Calculated properties

crystal & system & method & remark & result \\
\hline
HBr adsorbed on bare α-quartz SiO$_2$(0001) with siloxane-bridge termination & coverage 0.70 per nm², intact & r2SCAN+rVV10 & - & q$_{ads}$ (Bader, net) 0.00 e; adsorbate-induced shift of the vacuum level 0.24 eV \\
GaEt3 adsorbed on Ru(0001), with a quarter layer of O in hcp hollows (2×2) & coverage 0.99 per nm², intact & r2SCAN+rVV10 & at best metastable, as a reacted form is lower in r2SCAN+rVV10 & q$_{ads}$ (Bader, net) 0.12 e; work function change upon adsorption -0.76 eV \\
BCl$_3$ adsorbed on fluorinated monoclinic HfO$_2$(001) with 7.6 bridging F per nm² & coverage 0.95 per nm², intact & r2SCAN+rVV10 & partly dissociated, with a bond stretched by over 18%; one of several forms of this termination; the surface is metastable, as it has a lower form & q$_{ads}$ (Bader, net) 0.11 e; adsorbate-induced shift of the vacuum level 0.86 eV \\
MeNH2 adsorbed on bare Mo(110) & coverage 0.89 per nm², intact & r2SCAN+rVV10 & - & q$_{ads}$ (Bader, net) 0.04 e; work function change upon adsorption -0.82 eV \\
CH$_3$NCH adspecies on the Si termination of C54 TiSi$_2$(111) & - & rev-vdW-DF2 & - & total net Bader charge summed over the adsorbate atoms -1.58 e; work-function difference between the surface with and without the adsorbate, one adsorbate per 1.36 nm² -0.38 eV; highest harmonic wavenumber of the adsorbate 3025 1/cm \\
(benzene)(1,3-cyclohexadiene)ruthenium adsorbed on Si(100)-(2×1), with one Cl on each dimer atom & coverage 0.85 per nm², intact & r2SCAN+rVV10 & the gap nearly closes, so it's sensitive to the cell and method & q$_{ads}$ (Bader, net) 0.06 e; adsorbate-induced shift of the vacuum level -0.25 eV \\
Rh(CH3NC(CH3)NCH2) adsorbed on Rh(111) & - & rev-vdW-DF2 & - & total net Bader charge summed over the adsorbate atoms -0.31 e; work-function difference between the surface with and without the adsorbate, one adsorbate per 1.01 nm² -1.44 eV; highest harmonic wavenumber of the adsorbate 3058 1/cm \\